Task: estimate the HSE result for triclinic Cd<sub>2</sub>Hg<sub>4</sub>TeS<sub>3</sub>Se<sub>2</sub> (P1) (remark: doubtful: it includes the strain energy of another functional's geometry).
Answer: mixing energy relative to CdHg<sub>2</sub>S<sub>2</sub>Se and CdHg<sub>2</sub>Te<sub>2</sub>Se in the Cmc21 structure 9.669 meV/atom

Q: What does optB88-vdW give for CdHg2TeSSe (#4) (remark: doubtful: it includes the strain energy of another functional's geometry)?
A: The mixing energy relative to CdHg<sub>2</sub>S<sub>2</sub>Se and CdHg<sub>2</sub>Te<sub>2</sub>Se in the Cmc21 structure is 4.454 meV/atom.